Compound, System, Functional, Remark, "Segregation energy at the most stable site, relative to the most stable site in bulk Ru (negative = bound) [eV]"
Mn at the (11-23)[1-100] symmetric tilt grain boundary in hcp Ru, 1.21 solute atoms per nm², DFT-PBEsol, the same calculation in r2SCAN missed its lab check, -0.20